α-cristobalite SiO2(101) with 4.9 single silanols per nm², reaction O-Hf(C5H5)(NMe2)2* + MeOH → O-Hf(C5H5)(NMe2)(OMe)* + HNMe2 (co-reactant's ligand exchange; following O-H* + HfCp(NMe2)3 → O-Hf(C5H5)(NMe2)2* + HNMe2; the grafted Hf is bonded to one O of the surface), 1.63 nm² cell
functional: transition-state theory on ωB97M-V//r2SCAN+rVV10
remark: r2SCAN+rVV10 missed its lab check on barriers; a higher saddle may lie on the way; a lower path may exist
log10 of the number of barrier crossings per second per free site from the gas at 1 Torr, 100 °C: 4.2
log10 of the number of barrier crossings per second per free site from the gas at 1 Torr, 200 °C: 3.6
log10 of the number of barrier crossings per second per free site from the gas at 1 Torr, 300 °C: 3.2
log10 of the number of barrier crossings per second per free site from the gas at 1 Torr, 400 °C: 2.9
log10 of the rate constant in s⁻¹ from the adsorbed state at 100 °C: 6.5
log10 of the rate constant in s⁻¹ from the adsorbed state at 200 °C: 7.9